{"compound": "Ti7In2Ga2B8(010) slab", "space_group": "Pmn21", "method": "DFT (r2SCAN)", "WF [eV]": 4.4}
{"compound": "HfGaAlSi", "space_group": "I-4m2", "system": "(112) surface", "method": "DFT (r2SCAN)", "WF [eV]": 4.3}
{"compound": "Ti2IrPd2(110) slab", "space_group": "I4/mmm", "method": "DFT (r2SCAN)", "WF [eV]": 4.3}
{"compound": "YbNiRhAs2(103) slab", "space_group": "P4/nmm", "system": "no spin", "method": "DFT (r2SCAN)", "WF [eV]": 4.1}
{"compound": "Na2Ba9Sn3O4(100) slab", "space_group": "Cmmm", "method": "r2SCAN+rVV10", "WF [eV]": 2.6}
{"compound": "Mg2Pt4As(001) slab", "space_group": "P4/mmm", "method": "DFT (r2SCAN)", "WF [eV]": 5.0}
{"compound": "BaRhPdInSn(201) slab", "space_group": "P4/nmm", "method": "DFT (r2SCAN)", "WF [eV]": 3.2}
{"compound": "Li3Ti3Ta5Co8Si8(100) slab", "space_group": "Amm2", "system": "no spin", "method": "DFT (r2SCAN)", "WF [eV]": 4.0}
{"compound": "TiCo6Ge6(10-11) slab", "space_group": "P6/mmm", "method": "DFT (r2SCAN)", "WF [eV]": 4.7}
{"compound": "HfRe(210) slab", "space_group": "Pm-3m", "method": "DFT-PBEsol", "WF [eV]": 4.0}
{"compound": "Zr3Ge2C2(0001) slab", "space_group": "R-3m", "method": "DFT (r2SCAN)", "WF [eV]": 5.1}
{"compound": "CuCdZnTe3(0001) slab", "space_group": "P-3m1", "method": "r2SCAN+rVV10", "WF [eV]": 6.1}
{"compound": "CaScHf2N4(01-18) slab", "space_group": "R-3m", "method": "DFT (r2SCAN)", "WF [eV]": 1.9}
{"compound": "YGe3(131) slab", "space_group": "Cmcm", "method": "DFT (r2SCAN)", "WF [eV]": 3.9}
{"compound": "SrCa2Cu2ZnSi3(112) slab", "space_group": "Cmcm", "method": "DFT (LDA)", "WF [eV]": 3.4}
{"compound": "Lu3Pd5(112) slab", "space_group": "Cmcm", "method": "r2SCAN+rVV10", "WF [eV]": 3.6}
{"compound": "Sc2ZrGe3(103) slab", "space_group": "Cmcm", "method": "DFT (r2SCAN)", "WF [eV]": 4.1}
{"compound": "BaCo2Al9(11-20) slab", "space_group": "P6/mmm", "system": "no spin", "method": "DFT (r2SCAN)", "WF [eV]": 4.0}
{"compound": "Th2Pd6B(211) slab", "space_group": "Fm-3m", "method": "DFT (r2SCAN)", "WF [eV]": 4.0}
{"compound": "SmBe2Si2(112) slab", "space_group": "I4/mmm", "method": "DFT (r2SCAN)", "WF [eV]": 4.1}
{"compound": "L12 Cu3Au(110) slab", "space_group": "Pm-3m", "method": "DFT (r2SCAN)", "WF [eV]": 4.6}
{"compound": "In3Te2(01-12) slab", "space_group": "R-3m", "method": "r2SCAN+rVV10", "WF [eV]": 4.3}
{"compound": "MnFe6Co(11-20) slab", "space_group": "R-3m", "method": "DFT (r2SCAN)", "WF [eV]": 4.7}
{"compound": "Cu3AuH(111) slab", "space_group": "Pm-3m", "method": "DFT (r2SCAN)", "WF [eV]": 4.8}